Calculations on an osmium adatom on iron (100) with r2SCAN+rVV10 (remark: this method missed its lab check on barriers) yield a minimum activation energy for surface diffusion by hopping of 1.385 eV and an activation energy for adatom exchange with a surface atom of 0.898 eV. With r²SCAN, we obtain for Pmc21 MgZnO₂ doped with 1.3×10^21 cm^-3 Cl on O sites (3.12% substitution) (ordered alloy, periodic array of neutral dopants, site beside 2 Mg and 2 Zn, at the undoped r2SCAN lattice, a competing form, moved to the site beside 2 Mg and 2 Zn, site symmetry m) (remark: not checked against measurements) an energy relative to the preferred form with site symmetry m of 0.23 eV, a ⟨d_NN⟩ around Cl of 2.379 angstrom, a min. NN distance of Cl of 2.358 angstrom, a longest bond length around Cl of 2.430 angstrom and a Cl off-centering distance of 0.07 angstrom. With r2SCAN on r2SCAN+rVV10 geometries, we obtain for a surface O atom (bonded to H and 2 Al, and to B of the adsorbate; level with the adsorbate-free surface's top heavy atom) beside the adsorbed product of the step O-H* + O-BCl2* → (O)2BCl* + HCl (earlier: BCl3 binds at O-H and loses Cl as HCl) on hydroxylated α-Al2O3(0001), with 15.3 bridging OH per nm² (coverage 0.73 per nm²) (remark: the product may have lower forms) a ground-state Bader charge of O of -1.50 e and a q_Bader(O) with the core hole (hole charge included) of -1.03 e. With G0W0@ωB97X-D3(BJ)//ωB97X-D3(BJ), we obtain for gaseous SiF4(PMe3) (name: tetrafluoro(trimethylphosphine)silicon) a binding energy of occupied level 7 counted down from the HOMO, degenerate levels counted once of 15.6 eV, a binding energy of occupied level 8 counted down from the HOMO, degenerate levels counted once of 15.6 eV, a binding energy of occupied level 9 counted down from the HOMO, degenerate levels counted once of 16.1 eV, a binding energy of occupied level 10 counted down from the HOMO, degenerate levels counted once of 16.1 eV, a binding energy of occupied level 11 counted down from the HOMO, degenerate levels counted once of 17.0 eV and a binding energy of occupied level 12 counted down from the HOMO, degenerate levels counted once of 17.4 eV. Calculations on W-site Au in amorphous WSi₂ (site average) with RPBE on r2SCAN geometries (remark: not checked against measurements; a learned potential made the glass; some hops differ from the host atom's; sites were chosen for an easy hop of the host's atom) yield a binding energy with an adjacent tungsten vacancy, positive when binding is favorable of 0.49 eV and a Q − Q_self for the vacancy hop, with W as the self-diffusing atom (barrier difference less binding) of -1.77 eV. Calculations on an O atom (bonded to 2 Ga and 1 Zn; 2.69 Å from the defect) at an O vacancy holding one H (charge +1; as H on metal; the missing O was bonded to 2 Ga and 1 Zn; nearest metals Ga at 1.6 Å, Zn at 2.3 Å, Ga at 2.8 Å, Ga at 2.8 Å and Ga at 3.2 Å) in amorphous Ga-Zn-O with Ga:Zn = 5:1 with HSE06 on r2SCAN geometries (remark: such values missed their lab check; a learned potential made the glass) yield a ¹⁷O quadrupolar coupling constant C_Q of 4.96 MHz. Calculations on gallium-site palladium in luzonite-type Ga₀.₇₅Al₀.₂₅As (atomically ordered alloy) with DD-RSH-CAM yield a d_NN(Pd–As) at q = +1 of 2.44 angstrom, an off-center displacement of Pd (charge state +1) of 0.01 angstrom, a d_NN(Pd–As) at q = 0 of 2.40 angstrom, an off-center displacement of Pd (charge state 0) of 0.28 angstrom, a d_NN(Pd–As) at q = -1 of 2.44 angstrom and an off-center displacement of Pd (charge state -1) of 0.18 angstrom. With PBEsol ΔSCF on r2SCAN geometries, we obtain for the aluminum-fluorine pair (Al_Zr–F_O) in ordered Hf₀.₅Zr₀.₅O₂ (space group #7) (polar orthorhombic phase, Hf and Zr in alternate (001) planes, charge -2, on the O site with 2 Zr at 2.04 to 2.16 Å and 1 Hf at 2.13 Å, atom: Al with 5 O at 1.90 to 1.99 Å and 1 F at 1.92 Å, part of the defect) (remark: such values missed their lab check, which had only other elements) an Al 2p core-level shift with respect to Al_Hf in the -1 charge state of 0.03 eV.